First-principles data

Calculations on an O atom (bonded to 3 In and 1 Zn; 3.17 Å from the defect) at an O vacancy holding two H (charge 0; as two H on metals; the missing O was bonded to 2 In and 1 Zn; nearest metals In at 2.0 Å, In at 2.4 Å, Zn at 3.2 Å, Ga at 3.3 Å and Ga at 3.6 Å) in InGaZnO4 with an amorphous structure with r²SCAN (remark: not checked against measurements; a learned potential made the glass; with the core hole its sign may differ) yield an initial-state O 1s binding energy relative to the average for oxygen in the defect-free film of 0.16 eV and an initial-state O 1s core-level binding energy shift relative to the same atom in the defect-free structure of 0.16 eV.

With scalar-relativistic r2SCAN, we obtain for an isolated system of one neutral aluminum atom and one neutral strontium atom (lowest-energy state found, μ > 0 for Sr(δ+) polarity) a dipole moment function μ(R) at R = 0.5 Å of 2.79 D, a dipole moment function μ(R) at R = 0.6 Å of 3.59 D, a dipole moment function μ(R) at R = 0.7 Å of 3.92 D, a dipole moment function μ(R) at R = 0.8 Å of 5.11 D, a dipole moment function μ(R) at R = 0.9 Å of 4.92 D and a dipole moment function μ(R) at R = 1 Å of 5.09 D.

With LC-ωPBE-D3(BJ)/SMD//B3LYP-D4, we obtain for Hf-O bond scission by aqueous OH⁻ in Hf(OH)3-OSi(OH)3 (a model cluster for Hf silicate) (hydrolysis reaction, 3 additional explicit waters, etchant concentration 1 mol/L) (remark: this method missed its lab check; the metal has fewer neighbors than in many solids, so may react far more easily than its film; the metal may hold too few waters; ωB97M-V's barriers on metals are below measured ones; forms with a further bridge, which can be much lower, were left out) a free energy of activation ΔG_act (25 °C, max. rise from reactants or any prior minimum) of 52.6 kJ mol⁻¹ and a log10 of the Eyring rate constant per bond (s⁻¹) at 25 °C and 1 M etchant of 3.6.

With ωB97M-V/SMD//B3LYP-D4 with no outer waters, we obtain for S2O3²⁻ in aqueous solution (singlet; ligand, in any protonation state: thiosulfate) a most negative IAO atomic charge among the donor atoms of -1.11 e.